Computed values

orthorhombic ScNiGe [Pnma, No. 62], r2SCAN-optimized geometry with lattice parameters b < a < c; PBEsol; ballistic-limit conductance per cross-sectional area, current crossing the (111) plane 0.517 ×10¹⁵ S/m²
SrBi3 [Pm-3m], r2SCAN structure; LAK (remark: without dispersion, so weakly bound layers or chains may lie too far apart); ballistic-limit conductance per cross-sectional area, current crossing the (001) plane 0.574 ×10¹⁵ S/m²; ballistic-limit conductance per cross-sectional area, current crossing the (110) plane 0.567 ×10¹⁵ S/m²; ballistic-limit conductance per cross-sectional area, current crossing the (111) plane 0.582 ×10¹⁵ S/m²
Chevrel-phase LaMo₆S₈, cell and coordinates from the r²SCAN meta-GGA; r²SCAN; ballistic-limit conductance per cross-sectional area, current crossing the (0001) plane 0.227 ×10¹⁵ S/m²; ballistic-limit conductance per cross-sectional area, current crossing the (101̄0) plane 0.109 ×10¹⁵ S/m²; ballistic-limit conductance per cross-sectional area, current crossing the (112̄0) plane 0.108 ×10¹⁵ S/m²; ballistic-limit conductance per cross-sectional area, current crossing the (101̄1) plane 0.154 ×10¹⁵ S/m²
tetragonal YZnSn₂ [P4/nmm, No. 129], cell and coordinates from the r²SCAN meta-GGA; LAK; ballistic-limit conductance per cross-sectional area, current crossing the (001) plane 0.355 ×10¹⁵ S/m²; ballistic-limit conductance per cross-sectional area, current crossing the (100) plane 0.557 ×10¹⁵ S/m²; ballistic-limit conductance per cross-sectional area, current crossing the (110) plane 0.507 ×10¹⁵ S/m²; ballistic-limit conductance per cross-sectional area, current crossing the (101) plane 0.534 ×10¹⁵ S/m²; ballistic-limit conductance per cross-sectional area, current crossing the (111) plane 0.499 ×10¹⁵ S/m²